Q: What does r2SCAN meta-GGA give for barium protactinium americium oxide (Ba2PaAmO6) (R-3m, no. 166)?
A: The mean electron effective mass is 11.00 m_e.

Q: What does r2SCAN meta-GGA give for manganese rhodium selenide (MnRh2Se4) (Fd-3m, no. 227)?
A: The mean electron effective mass is 0.39 m_e.